Task: estimate the r²SCAN result for Li2TaNbSe6 (R3).
Answer: CBM effective mass 0.53 m0

Task: estimate the MS0 result for B2 cobalt monosilicide (ε_[001] = -0.5%, uniaxial).
Answer: magnetic moment per atom 0.5 μ_B/atom

Q: What does LDA give for Hg4S2SeTe (R3m)?
A: The atomic volume is 28 Å³ per atom.

Task: estimate the HSE result for Cu1 Pt1 S2 (Pmna).
Answer: theoretical band gap 0.0 eV

Task: estimate the r²SCAN result for Br1 O4 Sc3 (P4/mmm).
Answer: volumetric mass density 4.011 g/cc, mean nearest-neighbour distance 2.209 angstrom, lattice parameter along the a axis 3.678 angstrom, cell parameter along the c axis 8.532 angstrom and average first-shell bond length around the Sc site 2.125 angstrom

Task: estimate the SG4 result for L10 AgPd (SL with (m, n) = (1, 1)).
Answer: atomic volume 15 Å³ per atom

Q: What does PET-MAD-S 1.6+D3(BJ) (machine-learned potential) give for Ge5 N8 Zr1 (R-3m) (remark: without LO-TO splitting)?
A: The maximum zone-center phonon frequency (no LO-TO splitting) is 885 cm⁻¹.

Task: estimate the PET-OMat-S (machine-learned potential) result for Zn3ScS4 (Cmmm).
Answer: atomic volume 18 Å³ per atom